BeCd2HgS4 (Pm) by DFT (PBE) => avg. 1NN shell distance (S site) 2.406 Å
Ge2BiSb3S8 (Cm) by rev-vdW-DF2 => avg. 1NN shell distance (S site) 2.810 Å
InGaAl2S6 (Cm) by DFT-LDA => avg. 1NN shell distance (S site) 2.317 Å
HfS2 (P21/c) by DFT (PBE) => avg. 1NN shell distance (S site) 2.612 Å
CdHgS2 (C2) by DFT (PBE) => avg. 1NN shell distance (S site) 2.650 Å
ZrS3 (P21/m) by r2SCAN+D3(BJ) => avg. 1NN shell distance (S site) 2.461 Å
KInH2S2 (Pm) by DFT (PBEsol) => avg. 1NN shell distance (S site) 1.365 Å
ordered PbTe0.5S2.5 (C2/c) by DFT (PBEsol) => avg. 1NN shell distance (S site) 2.408 Å